Computed values

crystal; method; remark; result
cubic PbS(100) covered by tetragonal MgH2(100); r²SCAN+rVV10 with HSE06 band edges; -; valence band discontinuity ΔE_v (positive if higher in the film) -2.30 eV
F-43m ZnSe(100) on I-42d ZnSnP2(100), fit 2; HSE06 hybrid DFT; not checked against measurements; "valence band discontinuity ΔE_v (positive if higher in the film) -0.21 eV; conduction band discontinuity ΔE_c (positive if higher in the film) 0.41 eV"